Calculated properties

r2SCAN predicts that cleavage through a sheet of interstitial H in the (10-10) plane of hexagonal silicon nitride in P6₃/m, hexagonal (β-Si3N4-type structure, 4.53 H per nm² or 1 per primitive cell of the plane, neutral cell, cut between atomic planes 1.24 Å apart, with Si outermost on both sides) has a maximum local magnetic moment at a rigid opening of 2.2 Å of 0.26 Bohr magnetons and a max. atomic magnetic moment (rigid cleavage, fully separated) of 0.27 Bohr magnetons.

transition-state theory on rev-vdW-DF2//r2SCAN+rVV10 gives the reaction Hf(NMe2)4 → Hf(NMe2)3* + NMe2* (Hf(NMe2)4 = tetrakis(dimethylamido)hafnium) at a full inhibitor layer of butanal (bound by butanal → C4H7O* + ½ H2; 4.0 per nm²), less one molecule per cell, on clean W(110) (1.48 nm² cell, gas at 10 Pa) (remark: not checked against measurements; the product can fall back, so it assumes a further step that takes 1 s; with estimated vibrations) a log10(net TOF / s⁻¹) at 150 °C, without competing reactions of -9.8, a log10(net TOF / s⁻¹) at 250 °C, without competing reactions of -11.7 and a log10(net TOF / s⁻¹) at 350 °C, without competing reactions of -13.0.